Simulation summary

At the DFT-r2SCAN level, the (100) surface of AlBN2 (Pna21) shows a γ_surf of 1.8 J/m^2.
According to DFT-r2SCAN, the (031) surface of orthorhombic Pa3O (Immm, #71) has a γ_surf of 1.4 J/m^2.
According to r2SCAN+rVV10, the (112) surface of tetragonal NbInZn2N4 (I-42m, #121) (remark: may be polar) has a γ_surf of 2.0 J/m^2.
At the DFT-r2SCAN level, the (111) surface of Sr7ZnIr16O48 (Cm) (remark: may be polar) shows a γ_surf of 0.8 J/m^2.
At the DFT-r2SCAN level, the (116) surface of monoclinic RhBe11Se12 (C2, #5) shows a γ_surf of 0.3 J/m^2.
At the DFT-r2SCAN level, the (120) surface of monoclinic ordered BeSn0.5Si0.5As2 (Pc, #7) shows a γ_surf of 0.8 J/m^2.
According to DFT-r2SCAN, the (100) surface of cubic GaAc3O (Pm-3m, #221) has a γ_surf of 0.6 J/m^2.
According to r2SCAN+rVV10, the (130) surface of orthorhombic ordered SbTe0.5Se2.5 (Cmcm, #63) has a γ_surf of 0.2 J/m^2.
According to DFT-r2SCAN, the (001) surface of orthorhombic Ta16CrZn7O48 (Cmmm, #65) has a γ_surf of 1.4 J/m^2.
At the DFT-r2SCAN level, the (510) surface of monoclinic Al7Ti3 (C2/m, #12) shows a γ_surf of 1.5 J/m^2.
According to DFT-r2SCAN, the (130) surface of orthorhombic Re3BC (Cmcm, #63) has a γ_surf of 1.7 J/m^2.
According to r2SCAN+rVV10, the (010) surface of orthorhombic AcTe3 (Cmcm, #63) has a γ_surf of 0.2 J/m^2.
According to r2SCAN+rVV10, the (10-1) surface of Cs2Cu2MgI3Br3 (P21/m) has a γ_surf of 0.2 J/m^2.
At the DFT-r2SCAN level, the (10-10) surface of AlCrO3 (P63/mmc) shows a γ_surf of 2.3 J/m^2.
At the DFT-r2SCAN level, the (11-29) surface of trigonal Sn4ZrMg3I18 (P3, #143) shows a γ_surf of 0.1 J/m^2.
According to DFT-r2SCAN, the (110) surface of orthorhombic NbAlBa2O6 (Pmc2_1, #26) (remark: perhaps lowered by a distortion) has a γ_surf of 0.8 J/m^2.
According to DFT-r2SCAN, the (110) surface of orthorhombic Ta2MgO6 (Pbcn, #60) has a γ_surf of 0.8 J/m^2.
At the DFT-r2SCAN level, the (210) surface of triclinic In7AgY8O24 (P-1, #2) shows a γ_surf of 1.2 J/m^2.
According to r2SCAN+rVV10, the (31-42) surface of rhombohedral Mg7TeI12 (R-3, #148) has a γ_surf of 0.3 J/m^2.
According to DFT (LDA), the (01-12) surface of Sc2ZrWRu4 (R-3m) has a γ_surf of 2.7 J/m^2.
At the r2SCAN+rVV10 level, the (11-20) surface of In4SnS8 (R3m) shows a γ_surf of 0.6 J/m^2.
According to r2SCAN+rVV10, the (131) surface of orthorhombic CdAgCsS2 (Cccm, #66) has a γ_surf of 0.4 J/m^2.
At the DFT-r2SCAN level, the (140) surface of perovskite SnCaO3 shows a γ_surf of 1.5 J/m^2.
According to DFT-r2SCAN, the (001) surface of Ta4BeSi3As4 (P-42m) has a γ_surf of 0.9 J/m^2.
At the DFT-r2SCAN level, the (100) surface of orthorhombic ReVSi4 (Cmmm, #65) shows a γ_surf of 2.1 J/m^2.
At the DFT-r2SCAN level, the (110) surface of cubic GaVRu2 (Fm-3m, #225) shows a γ_surf of 2.6 J/m^2.
According to r2SCAN+rVV10, the (130) surface of monoclinic Se4N4 (C2/c, #15) has a γ_surf of 0.2 J/m^2.
According to DFT-r2SCAN, the (001) surface of AgZn2(AsO4)2 (P-1) has a γ_surf of 0.4 J/m^2.
At the DFT-r2SCAN level, the (101) surface of MnP-type ZrTe shows a γ_surf of 0.7 J/m^2.
At the DFT-r2SCAN level, the (10-11) surface of Cu3Ta7O19 (P63/m) (remark: may be polar) shows a γ_surf of 1.4 J/m^2.
According to DFT-r2SCAN, the (10-10) surface of NiAs-type IrSn (P63/mmc) has a γ_surf of 1.3 J/m^2.
According to r2SCAN+rVV10, the (110) surface of tetragonal ordered K0.25Li0.75InTe2 (P-4, #81) has a γ_surf of 0.3 J/m^2.